Simulation summary

TaMoS₄ in Pmma was studied in r2SCAN, where its calculated band gap equals 0.00 eV. Within HSE06, the (101̄1) face of WRh₃ in P6₃/mmc (15.9 Å thick film) is found to have a calculated band gap of 0.00 eV. Within r2SCAN, CaThI6 in C2/m is found to have a calculated band gap of 3.04 eV. In₂AlGa₅Te₄S₄ in Cm was studied in LC-ωPBE+SOC, where its calculated band gap equals 4.39 eV.